compound & symmetry & system & functional & remark & result \\
\hline
LiBeAs & P4/nmm & p-type transport & r²SCAN + SOC & - & Seebeck coefficient at 900 K and a carrier concentration of 1e+18 cm⁻³ 671 uV/K; Seebeck coefficient at 900 K and a carrier concentration of 1e+19 cm⁻³ 473 uV/K; Seebeck coefficient at 900 K and a carrier concentration of 1e+20 cm⁻³ 279 uV/K; Seebeck coefficient at 900 K and a carrier concentration of 1e+21 cm⁻³ 109 uV/K \\
AgMg$_2$InSe$_4$ & Cm & p-type transport & HSE06 + SOC & - & Seebeck coefficient at 900 K and a carrier concentration of 1e+18 cm⁻³ 669 uV/K; Seebeck coefficient at 900 K and a carrier concentration of 1e+19 cm⁻³ 481 uV/K; Seebeck coefficient at 900 K and a carrier concentration of 1e+20 cm⁻³ 284 uV/K; Seebeck coefficient at 900 K and a carrier concentration of 1e+21 cm⁻³ 93 uV/K \\
CsMgI$_3$ & P6$_3$/mmc & conduction electrons & HSE06 + SOC & - & Seebeck coefficient at 900 K and a carrier concentration of 1e+18 cm⁻³ -610 uV/K; Seebeck coefficient at 900 K and a carrier concentration of 1e+19 cm⁻³ -413 uV/K; Seebeck coefficient at 900 K and a carrier concentration of 1e+20 cm⁻³ -224 uV/K; Seebeck coefficient at 900 K and a carrier concentration of 1e+21 cm⁻³ -82 uV/K \\
Na3Sn2ClF6 & R-3c & electrons & r²SCAN + SOC & - & Seebeck coefficient at 900 K and a carrier concentration of 1e+18 cm⁻³ -701 uV/K; Seebeck coefficient at 900 K and a carrier concentration of 1e+19 cm⁻³ -503 uV/K; Seebeck coefficient at 900 K and a carrier concentration of 1e+20 cm⁻³ -306 uV/K; Seebeck coefficient at 900 K and a carrier concentration of 1e+21 cm⁻³ -121 uV/K \\
Ba$_2$YInS$_5$ & Cmc2$_1$ & conduction electrons & r²SCAN + SOC & - & Seebeck coefficient at 900 K and a carrier concentration of 1e+18 cm⁻³ -542 uV/K; Seebeck coefficient at 900 K and a carrier concentration of 1e+19 cm⁻³ -347 uV/K; Seebeck coefficient at 900 K and a carrier concentration of 1e+20 cm⁻³ -176 uV/K \\
BaLaGaS$_4$ & P2$_1$/m & conduction electrons & HSE06 + SOC & - & Seebeck coefficient at 900 K and a carrier concentration of 1e+18 cm⁻³ -573 uV/K; Seebeck coefficient at 900 K and a carrier concentration of 1e+19 cm⁻³ -376 uV/K; Seebeck coefficient at 900 K and a carrier concentration of 1e+20 cm⁻³ -188 uV/K \\
BaSb$_2$ & P2$_1$/m & p-type transport & r²SCAN + SOC & The undoped crystal's own electrons and holes change the coefficient by 10 μV/K or more up to 10²⁰ per cm³ at 300 K, up to 10²⁰ at 600 K and up to 10²⁰ at 900 K, and the second set's often at heavier doping and lower temperature too. Those values, of which some even have their sign reversed, hang on the overlap, and on giving electrons and holes the same relaxation time. r2SCAN can close a real gap. HSE06 gives these bands no gap & Seebeck coefficient at 900 K and a carrier concentration of 1e+18 cm⁻³ -30 uV/K; Seebeck coefficient at 900 K and a carrier concentration of 1e+19 cm⁻³ -27 uV/K; Seebeck coefficient at 900 K and a carrier concentration of 1e+20 cm⁻³ 3 uV/K; Seebeck coefficient at 900 K and a carrier concentration of 1e+21 cm⁻³ 41 uV/K \\
ThSiS & I4/mmm & holes & r²SCAN + SOC & The undoped crystal's own electrons and holes change the coefficient by 10 μV/K or more up to 10²¹ per cm³ at 300 K, up to 10²¹ at 600 K and up to 10²¹ at 900 K, and the second set's often at heavier doping and lower temperature too. Those values hang on the overlap, and on giving electrons and holes the same relaxation time. r2SCAN can close a real gap. HSE06 gives these bands no gap & Seebeck coefficient at 900 K and a carrier concentration of 1e+18 cm⁻³ 47 uV/K; Seebeck coefficient at 900 K and a carrier concentration of 1e+19 cm⁻³ 47 uV/K; Seebeck coefficient at 900 K and a carrier concentration of 1e+20 cm⁻³ 49 uV/K; Seebeck coefficient at 900 K and a carrier concentration of 1e+21 cm⁻³ 44 uV/K \\